DFT results

Formula; System; Theory; Remark; G_rel of the 2nd TS (H transfer, 25 °C, reference: reactants at infinite separation) [kJ mol⁻¹]
ethylenediamine-assisted hydrolysis of the Si–Si bond in the silicon cluster model Si(SiH3)F2-SiH3 in aqueous solution; 3 additional explicit H₂O, etchant at 1 mol L⁻¹, associative reaction path; LC-ωPBE-D3(BJ)/SMD//B3LYP-D4; "this method missed its lab check; in ωB97M-V/SMD it lies below a neighboring minimum, so is no barrier from that side"; -23.0